| compound | symmetry | system | theory | remark | result |
|---|---|---|---|---|---|
| Sn4GeSi7 | P1 | Ga substituting for Sn (Ga_Sn) (site 2 of 4), site fraction 1/12 | DFT-LDA | - | DOS near EF (about ±0.4 eV) 0.074 states/eV per atom |
| YIr3B2 | P6/mmm | S substituting for B, 1 in 12 | vdW-DF-C09 | - | DOS near EF (about ±0.4 eV) 0.334 states/eV per atom |
| Ba2IrAgN | P4/mmm | neutral Ir vacancy (V_Ir), cell size N_atoms = 30 | HSE | - | DOS near EF (about ±0.4 eV) 0.408 states/eV per atom |
| TaCr2 | Fd-3m | Li substituting for Cr, 6.25% Li | HSE | - | DOS near EF (about ±0.4 eV) 0.451 states/eV per atom |
| LuSc3Nb4Si4 | I4mm | - | r²SCAN | - | DOS near EF (about ±0.4 eV) 0.720 states/eV per atom |
| HfCoNi4 | F-43m | - | mBEEF | - | DOS near EF (about ±0.4 eV) 0.673 states/eV per atom; electron spin polarization in an energy window around EF -31.20 %; largest single-site spin moment (m_max) 1.803 μB |
| Ca2HfPt7P3 | F222 | Pd substituting for Pt (Pd_Pt) (site 2 of 4), site fraction 1/14 | TM | - | DOS near EF (about ±0.4 eV) 0.336 states/eV per atom |
| RbEuO2 | R-3m | neutral Eu self-interstitial (Eu_i), cell size N_atoms = 28 | HSE | - | DOS near EF (about ±0.4 eV) 0.263 states/eV per atom; electron spin polarization in an energy window around EF 100 %; total spin moment ms of the cell 51 μB; largest single-site spin moment (m_max) 6.668 μB |
| Mo2Re2S7Se | Pm | - | BEEF-vdW | - | DOS near EF (about ±0.4 eV) 0.434 states/eV per atom |
| Co4Pt3Pd | P4/mmm | Ga substituting for Co (Ga_Co) (next to 4 Co, 4 Pd and 4 Pt), 6.25% Ga doping | v2-sregTM | - | DOS near EF (about ±0.4 eV) 0.906 states/eV per atom; electron spin polarization in an energy window around EF -58.05 %; total spin moment ms of the cell 33.72 μB; largest single-site spin moment (m_max) 2.030 μB |
| orthorhombic iron tetraboride | - | Al substituting for Fe (Al_Fe), site fraction 1/8 | GGA-PBEsol | - | DOS near EF (about ±0.4 eV) 0.349 states/eV per atom |
| CoCuAl2 | Fm-3m | neutral Al-on-Co antisite defect (Al_Co), cell size N_atoms = 32 | HSE | - | DOS near EF (about ±0.4 eV) 0.312 states/eV per atom |
| TaNbMoCr | F-43m | Ag substituting for Mo (Ag_Mo), site fraction 1/8 | r²SCAN | - | DOS near EF (about ±0.4 eV) 0.856 states/eV per atom |
| MgYSc2O | P4/mmm | - | DFT-LDA | - | DOS near EF (about ±0.4 eV) 0.791 states/eV per atom |
| CuCo2O4 (copper cobaltite) | Fd-3m | neutral O vacancy (V_O), cell size N_atoms = 28 | HSE | - | DOS near EF (about ±0.4 eV) 0.024 states/eV per atom; electron spin polarization in an energy window around EF -47.08 %; total spin moment ms of the cell 4 μB; largest single-site spin moment (m_max) 0.778 μB |
| Cu7P | Fm-3m | neutral interstitial H (H_i), cell size N_atoms = 32 | HSE | - | DOS near EF (about ±0.4 eV) 0.211 states/eV per atom |
| CoNi3Si8 | Cmmm | - | LAK | - | DOS near EF (about ±0.4 eV) 0.154 states/eV per atom |
| PdPS (palladium phosphide sulfide) | P213 | neutral P self-interstitial (P_i), cell size N_atoms = 24 | GGA-PBEsol | - | DOS near EF (about ±0.4 eV) 0.434 states/eV per atom |
| Sr2CuO2Cl2 (strontium copper oxychloride) | I4/mmm | S substituting for Cl (S_Cl), site fraction 1/10 | BEEF-vdW | - | DOS near EF (about ±0.4 eV) 0.167 states/eV per atom |
| ZrNbCN | P4mm | Hf substituting for Nb (Hf_Nb) (next to 1 C and 5 N), 12.5% Hf doping | r²SCAN+D3(BJ)-ATM | - | DOS near EF (about ±0.4 eV) 0.334 states/eV per atom |
| Cr2NiB2 | P4/mbm | C substituting for B (C_B), site fraction 1/16 | HISS | doubtful: the run may have ended in a false, metastable or unconverged electronic or spin state | DOS near EF (about ±0.4 eV) 0.314 states/eV per atom |
| PdCu2Sn2 | P-6m2 | - | GGA-PBEsol | - | DOS near EF (about ±0.4 eV) 0.310 states/eV per atom |
| Ta5B2P | Fmmm | - | TM | - | DOS near EF (about ±0.4 eV) 0.214 states/eV per atom |
| D022 TaPd3 | - | Mo substituting for Pd (Mo_Pd) (site 1 of 2), site fraction 1/27 | r²SCAN | - | DOS near EF (about ±0.4 eV) 0.448 states/eV per atom |